Computed values

With HSE06, we obtain for CsMg5Ge2Sb in P4_2/mnm a theoretical E_g (direct) of 0.22 eV, a theoretical E_g^SOC of 0.18 eV, a density of 3.42 g/cm^3 and an energy above the convex hull of competing phases of 123 meV/atom.